Calculated properties

With hybrid DFT (HSE06), we obtain for an O-on-Se substitution (OSe) in 2H-tungsten diselenide in P6$_{3}$/mmc (remark: shallow levels aren't counted) a most favorable charge state for all E$_{F}$ from VBM to CBM of 0 e.
Calculations on the (100) surface of Sr2BiInSe5 in Cmc21 (ending in Sr2BiInSe5 over Sr2BiInSe5) with r²SCAN+rVV10 yield a surface energy per unit area of 0.79 J/m2.